First-principles data

Mn5Rh in Cmmm, No. 65 was studied in r2SCAN meta-GGA, where its rigidity modulus equals 67 GPa and its elastic modulus equals 165 GPa. CaZrNi2As2 in P6_3/mmc, No. 194 was studied in r2SCAN meta-GGA, where its rigidity modulus equals 54 GPa and its elastic modulus equals 138 GPa. InSbTe2 in R3m, No. 160 was studied in r2SCAN+rVV10, where its rigidity modulus equals 15 GPa and its elastic modulus equals 37 GPa. Within r2SCAN meta-GGA, Ni2O(PO4) in Pnma is found to have a rigidity modulus of 67 GPa and an elastic modulus of 177 GPa.